formula & system & functional & remark & result \\
\hline
low-density non-crystalline InGaZnO$_{4}$ (mass density 5.53 g/cm³) & O atom (bonded to 3 In and 1 Zn at 1.98 to 2.40 Å), defect-free, quenched sample 6 & DFT-r2SCAN & such values missed their lab check; a learned potential made the glass & ¹⁷O C_Q 3.90 MHz; asymmetry parameter η of the electric field gradient tensor 0.78 \\
amorphous In-Ga mixed oxide with a molar In-to-Ga ratio of 3:1 & O atom (bonded to 2 In and 1 Ga at 1.88 to 2.28 Å), defect-free, quenched sample 3 & LAK on r²SCAN geometries & such values missed their lab check; a learned potential made the glass & ¹⁷O C_Q 3.69 MHz \\
amorphous In-Ga mixed oxide with a molar In-to-Ga ratio of 1:1 & O atom (bonded to 2 In and 1 Ga at 1.86 to 2.22 Å), defect-free, quenched sample 4 & HSE06 on r²SCAN geometries & such values missed their lab check; a learned potential made the glass & ¹⁷O C_Q 3.02 MHz \\
amorphous In-Ga-Zn oxide (In:Ga:Zn = 5:1:3) & O atom (bonded to 4 In; 2.89 Å from the defect) at an O vacancy holding one H (charge +1; as H on metal; the missing O was bonded to 2 In and 1 Zn; nearest metals In at 2.1 Å, In at 2.1 Å, Zn at 2.2 Å, In at 3.2 Å and Zn at 3.2 Å) & LAK on r²SCAN geometries & such values missed their lab check; a learned potential made the glass & ¹⁷O C_Q -2.44 MHz \\